formula & space group & case & theory & remark & result \\
\hline
In-doped rutile TiO$_{2}$ with 2 In replacing Ti and 1 O vacancy per 12 formula units & - & lowest arrangement found, stress-free, space group Pm, the ideal rutile cell's axes a ≤ b, single domain at 0 K and fixed strain & DFT (LDA) & the same calculation in r2SCAN+rVV10 missed its lab check; the rutile cell can't hold a distortion that may lower it; the cell is polar, so this may be a frozen ferroelectric's response; undoped rutile TiO2 comes out much too soft & lowest principal static dielectric constant 27.7; intermediate principal static dielectric constant 66.2; static dielectric constant ε$_{s}$ (largest principal component) 106 \\
polar orthorhombic (Pca21) HfO2 & - & (111) film at -3% biaxial strain, single domain, axis 1 the long one and 3 along the polarization as counted from fluorite & DFT (LDA) & not checked against measurements & stiffness coefficient C11 494 GPa; stiffness coefficient C22 441 GPa; stiffness coefficient C33 396 GPa; stiffness coefficient C23 155 GPa; stiffness coefficient C13 168 GPa; stiffness coefficient C12 220 GPa \\
Hf & P6$_{3}$/mmc & iron on a hafnium site at an I2-type (0001) stacking fault & RPBE on r2SCAN geometries & not checked against measurements & E$_{seg}$ at the site nearest the fault plane, negative for binding -0.169 eV \\
t-Hf$_{0.5}$Zr$_{0.5}$O$_{2}$:Sr (P42/nmc) with 3.12% Sr on the cation sublattice and 1.56% charge-compensating V_O on the O sublattice & - & -1% biaxial strain relative to the polar phase's (111) plane, lowest-energy orientation for this phase, one Zr$_{16}$Hf$_{15}$SrO$_{63}$ SQS cell & DFT (LDA) & not checked against measurements; the tetragonal cell is distorted, and is tetragonal only on average & short lattice constant of the pseudocubic cell 5.054 Å; intermediate edge length of the pseudocubic cell 5.065 Å; long-axis lattice parameter of the pseudocubic cell 5.094 Å \\
pristine RuAl(110) & - & C atom (bonded to 3 H and Si; one of 3 alike) of intact adsorbed SiMe3Cl, coverage 1.00 × 10¹⁴ cm⁻² & RPBE ΔSCF on r2SCAN+rVV10 geometries & its lab check passed, but had no case like this; at best metastable, as a reacted form is lower; the hole is probably overscreened in this small cell; a charge-transfer final state, so the main line may lie higher & E$_{B}$(C 1s) (E$_{F}$ = 0, calibrated to one experimental line) 285.31 eV \\
β-Si$_{3}$N$_{4}$(0001) termination carrying 6.0 NH$_{2}$ + 6.0 NH per nm² & - & C atom (in C10H24N3W; bonded to 3 H and N; one of 2 alike) of the adsorbed product of the step N-H* + W(NtBu)2(NMe2)2 → N-W(NtBu)2(NMe2)* + HNMe2, coverage 0.67 × 10¹⁴ cm⁻² & r2SCAN on r2SCAN+rVV10 geometries & the product may have lower forms & C Bader charge (ground state) 0.37 e; atoms-in-molecules (AIM) charge on C with the core vacancy present and its charge counted -0.77 e; gain in QTAIM electron population of the adsorbate due to the core hole (exaggerates the charge transfer) 0.12; range (max − min) of C 1s shifts over like atoms in the initial-state approximation 0.14 eV \\
pristine NiAl(110) & - & surface Al atom (bonded to 6 Ni and 2 Al, and to Cl of the adsorbate; 0.2 Å above the adsorbate-free surface's top heavy atom; one of 4 alike) beside intact adsorbed MoCl5, coverage 1.08 × 10¹⁴ cm⁻² & r2SCAN on r2SCAN+rVV10 geometries & may be in another magnetic state & Al Bader charge (ground state) 1.77 e; atoms-in-molecules (AIM) charge on Al with the core vacancy present and its charge counted 0.36 e \\
bare (110)-oriented molybdenum surface & - & ordered monolayer of the thiol C8H18S (R-SH → RS* + ½ H2, R = octyl), molecular coverage 4.77 nm⁻², 1 per periodic cell & optB88-vdW on rev-vdW-DF2 geometries & not checked against measurements & monolayer formation energy per molecule from the uncoated substrate and the vapor (negative values favorable) -3.25 eV \\
HCl-adsorbed Si(100) (θ = 1.7 HCl/nm², clean starting surface: p(2×2), buckled dimers) & - & simulation cell with a 1.18 nm² cross-section parallel to the surface & HSE06//r2SCAN+rVV10 & r2SCAN+rVV10 missed its lab check on level shifts & valence band maximum of the slab relative to vacuum -5.70 eV; conduction band minimum of the slab relative to vacuum -4.62 eV \\
TiN(001)/P4mm-KNbO$_{3}$(001)/TiN(001) capacitor under short-circuit boundary conditions & - & 17 cation planes thick, ending in NbO2, rock-salt TiN strained to fit the film, abrupt single-domain model & HSE06 band edges on the r2SCAN+rVV10 line-up & this method missed its lab check; the electrode is strained by up to 6.0%; sensitive to the k-mesh; carriers spilled into the film in r2SCAN+rVV10, so barriers and fields reflect a pinned band edge, not the interface & electron injection barrier at the electrode from which the polarization points away -0.12 eV; E$_{C}$ − E$_{F}$ at the interface that the polarisation points towards -0.15 eV; hole barrier Φ$_{h}$ at the interface with negative bound polarization charge 3.03 eV; hole injection barrier at the electrode to which the polarization points 3.06 eV \\
rock salt GaN with Sc on 16.7% of the cation sites & - & stress-free, one quasi-random Ga40Sc8N48 cell & r2SCAN+rVV10 & this method missed its lab check & E − E$_{wz}$ 599.8 meV per formula unit \\
aqueous ligand substitution [SbCl$_{4}$(H$_{2}$O)]⁻ + Cl⁻ → [SbCl$_{5}$]²⁻ + H$_{2}$O & - & - & DLPNO-CCSD(T)/CBS//B3LYP-D4 plus ωB97M-V/SMD solvation with no outer waters & the same calculation in ωB97M-V/SMD missed its lab check; the method's mean absolute error on like measurements is 9.5 log units & log10 of the association constant at 25 °C 3.8 \\
gaseous Mo(NtBu)2Br2⁺ & - & doublet, cation of: dibromobis(tert-butylimido)molybdenum & ωB97X-D3(BJ) & - & charge on the Mo atom from Hirshfeld population analysis (HPA) 0.72 e; Hirshfeld charge on each tert-butylimido ligand 0.21 e; Hirshfeld (stockholder) charge of each Br atom -0.07 e; integrated spin density on the Mo atom (Hirshfeld partitioning) -0.24; Hirshfeld spin population on each tert-butylimido ligand 0.62; Hirshfeld atomic spin population of each Br 0.00 \\
polar Pca2₁ Hf$_{0.5}$Zr$_{0.5}$O$_{2}$ containing Sc on 6.25% of cation sites together with compensating O-site vacancies on 1.56% of O sites & - & biaxially strained (-2%) (111) film, single Hf$_{15}$Zr$_{15}$Sc$_{2}$O$_{63}$ SQS, coherent polarization reversal, O-crossing path through Pbcm (cation planes traversed) & r2SCAN+rVV10 & not checked against measurements & switching barrier E$_{b}$ 136.9 meV per formula unit; ΔE(reversed − initial), same dopant site occupancy 8.9 meV per formula unit; ½ΔP on switching, c-axis component 65.7 μC cm⁻²; spontaneous polarization along the film normal 39.1 μC cm⁻² \\
an O vacancy in amorphous Ga-Zn oxide (Ga:Zn = 5:1) & - & mean over sites & r2SCAN + transition-state theory & a learned potential made the glass; not checked against measurements & log10 k$_{hop}$(100 °C) in s⁻¹, minimum-E$_{m}$ vacancy jump, vacancy charge +2 3.3; log10 k$_{hop}$(250 °C) in s⁻¹, minimum-E$_{m}$ vacancy jump, vacancy charge +2 6.1; log10 k$_{hop}$(400 °C) in s⁻¹, minimum-E$_{m}$ vacancy jump, vacancy charge +2 7.7 \\
methylated silica glass (SiCOH) with three Si atoms for every two methyl groups (simulation cell Si$_{27}$C$_{18}$O$_{45}$H$_{54}$) & - & one Kr atom, at the bottleneck of one simulation cell, centered 1.78 Å from the nearest atom of the unperturbed glass, shortest guest–host contact Kr···H 2.72 Å & r2SCAN on r2SCAN+rVV10 geometries & not checked against measurements; the glass is a bond-switching model; one of the path's saddles is unconfirmed, so the barrier may be too low & permeation energy barrier ΔE$_{perm}$ (top of the easiest pathway through the glass, with the free gas as zero) 0.47 eV; diffusion barrier (highest point on the lowest-barrier path through the glass, relative to the lowest-energy site) 0.52 eV \\